{"compound": "WMoO6", "space_group": "Fm-3m, No. 225", "method": "PET-OMAD-S (machine-learned potential)", "polycrystalline longitudinal elastic wave velocity vl [km/s]": 8.195, "transverse sound velocity vt of the polycrystalline aggregate [km/s]": 4.572, "elastic-constant Debye temperature TD [K]": 633.2}
{"compound": "RhCoAl2", "space_group": "P4/mmm, No. 123", "method": "GGA-PBE", "polycrystalline longitudinal elastic wave velocity vl [km/s]": 6.797, "transverse sound velocity vt of the polycrystalline aggregate [km/s]": 3.883, "elastic-constant Debye temperature TD [K]": 552.2}
{"compound": "Fe", "space_group": "Fm-3m, No. 225", "method": "MEAM (force field)", "polycrystalline longitudinal elastic wave velocity vl [km/s]": 5.400, "transverse sound velocity vt of the polycrystalline aggregate [km/s]": 2.334, "elastic-constant Debye temperature TD [K]": 345.0, "measured": "Fe (Im-3m): longitudinal speed of sound = 5957 m/s (293 K, soft iron), Debye temperature = 457 K (single crystal, calorimetric, heat capacity Debye fit); Fe (cubic): transverse speed of sound = 3.23 km/s (0 K)"}
{"compound": "Sr3GeSe4", "space_group": "Pm-3m, No. 221", "method": "PET-MAD-S 1.6 (machine-learned potential)", "polycrystalline longitudinal elastic wave velocity vl [km/s]": 4.381, "transverse sound velocity vt of the polycrystalline aggregate [km/s]": 2.572, "elastic-constant Debye temperature TD [K]": 276.0}